the RPA on two polymorphs run on Rh2O3(II)-type Al₂O₃ finished: RPA correction to the energy relative to the starting structure = 0.0 meV per atom, RPA energy relative to the starting structure = 0.0 meV per atom